SrPbSO6 [P312]
functional: TASK
remark: doubtful
directional harmonic mean hole mass ⟨1/m<sub>h</sub>*⟩⁻¹: 4.921 m_0

AlVO4 [C2/m]
functional: HSE12
remark: doubtful
effective mass of electrons: 2.74 m_0

monoclinic Sn<sub>4</sub>Se<sub>3</sub>S [#8]
functional: rVV10
heat of formation: -0.49 eV atom⁻¹

ZrTiNi4Si4 [Cmmm]
functional: PBEsol
heat of formation: -0.79 eV atom⁻¹

tetragonal ZrScSb [#129]
functional: LDA
DOS within ~0.4 eV of E<sub>F</sub>: 0.926 states/eV per atom

cubic ReRhCoSi [#216], at the lattice parameters of MnRhCoSi
functional: HSE06
lowest Γ-point phonon frequency excluding acoustic modes (imaginary reported as negative): 224.4 cm^-1

cubic V<sub>4</sub>FeW<sub>3</sub> [#229]
functional: PBEsol
DOS within ~0.4 eV of E<sub>F</sub>: 0.653 states/eV per atom
G<sub>VRH</sub>: 112.6 GPa
Young's modulus (Voigt–Reuss–Hill average): 295.2 GPa
ω<sub>max</sub>(Γ) of the simulation cell: 326.4 cm^-1
VRH Poisson's ratio: 0.311
longitudinal acoustic velocity (polycrystalline average): 5.746 km s⁻¹

wurtzite gallium nitride, +4.5% shear, axes [0001] and [1-100]
functional: mTASK
calculated min. direct gap: 2.692 eV
lab value: unstrained GaN (hexagonal, P63mc): band gap 3.4 eV

tetragonal Sr<sub>2</sub>GeSiN<sub>4</sub> [#82]
functional: HSE06
average volume per atom: 13.7 A^3/atom

orthorhombic SrScAgS<sub>3</sub> [#63]
functional: BLYP
average volume per atom: 23.0 A^3/atom

orthorhombic HfTiNi<sub>2</sub>W<sub>2</sub> [#44]
functional: SCAN
DOS within ~0.4 eV of E<sub>F</sub>: 1.131 states/eV per atom

triclinic Mg<sub>2</sub>AsP<sub>7</sub> [#1], -2% (001) biaxial strain
functional: PBEsol+D3(BJ)
calculated min. direct gap: 0.487 eV

orthorhombic TiRu<sub>2</sub>IrAl<sub>2</sub> [#65]
functional: r2SCAN
heat of formation: -0.94 eV atom⁻¹

LaZnPO [R-3m]
functional: MACE-MPA-0 (machine-learned potential)
G<sub>VRH</sub>: 48.49 GPa
Young's modulus (Voigt–Reuss–Hill average): 125.8 GPa
C11: 162.0 GPa
C12: 72.52 GPa
C13: 65.62 GPa
C33: 203.8 GPa

tetragonal PtAu<sub>4</sub> [#87]
functional: HISS
calculated bandgap energy: 0.00 eV

orthorhombic FrCs<sub>3</sub>Br<sub>4</sub>Cl<sub>4</sub> [#38]
functional: PBEsol
shear sound speed (polycrystalline): 1.115 km s⁻¹
Θ<sub>D</sub> (elastic): 107.9 K